## Ge2Si (Pmn21), neutral Ge vacancy (next to 4 Si), 24-atom cell, Ge-rich
LDA results
remark: doubtful: it includes the strain energy of another functional's geometry
defect formation energy: 2.63 eV

## D024 HfPd3 (P63/mmc), neutral Hf vacancy (V(Hf)) (site 1 of 2), 32-site supercell, μ_Hf at the Hf-rich limit
PBEsol results
defect formation energy: 5.06 eV

## GaAlN2 (Cm), neutral Al self-interstitial (Al(i)), 36-atom cell, μ_i = μ_i(pure element)
r2SCAN results
defect formation energy: 7.73 eV

## A15 V3Si, neutral Si vacancy (Vac(Si)), 32-site supercell, μ_Si at the Si-rich limit
r2SCAN results
defect formation energy: 5.24 eV

## AlInGa2O6 (R3), neutral antisite In on the Al sublattice (In(Al)), 40-atom cell, μ_i = μ_i(pure element)
SevenNet-0+D3(BJ) (machine-learned potential) results
defect formation energy: 4.10 eV

## PbI2 (P63mc), neutral I vacancy (V(I)) (site 1 of 4), 36-site supercell, μ_Pb at the Pb-rich limit
SevenNet-0+D3(BJ) (machine-learned potential) results
defect formation energy: 0.34 eV

## monoclinic Ag2Te, neutral Ag vacancy (V(Ag)) (10-fold site), 24-site supercell, μ_Te at the Te-rich limit
PBEsol results
defect formation energy: 0.23 eV

## Si (I41/amd), neutral H interstitial (H(i)), in-plane strain: +1% biaxial, plane: (001), cell size: 32 atoms, μ_i = μ_i(pure element)
LDA results
remark: doubtful: it includes the strain energy of another functional's geometry
defect formation energy: 1.07 eV

## TaSiC2 (P3m1), neutral Si vacancy (V(Si)) (site 2 of 4), 48-atom cell, μ_i = μ_i(pure element)
PBEsol results
defect formation energy: 6.67 eV

## zinc-blende SiGe, neutral antisite Ge on the Si sublattice (Ge(Si)), 32-site supercell, μ_Si at the Si-rich limit
SevenNet-l3i5 (machine-learned potential) results
defect formation energy: -0.15 eV

## SnSi3Ge4 (P-43m), neutral Sn vacancy (V(Sn)), 32-atom cell, μ_i = μ_i(pure element)
PET-MAD-S 1.6 (machine-learned potential) results
defect formation energy: 2.78 eV

## Ga2Al4PAs5 (P3m1), neutral Al vacancy (V(Al)) (site 4 of 4), 36-atom cell, μ_i = μ_i(pure element)
PET-OMat-S (machine-learned potential) results
defect formation energy: 3.64 eV